When a bilayer of α-In2Se3 (fourfold side up) on α-In2Se3 (fourfold side down) midway between AbBcA BaCcB and AbBcA CbAaC stacking (at -2% biaxial strain, sites lettered from the bottom, anions in capitals) is calculated with r²SCAN+rVV10 (remark: not checked against measurements; a layer's own planes slip at some shifts, so it may keep its form only by symmetry), the energy measured from that of the AbBcA BaCcB stacking sequence is 18.98 meV per unit cell and the interlayer distance between facing atomic planes is 3.249 Å.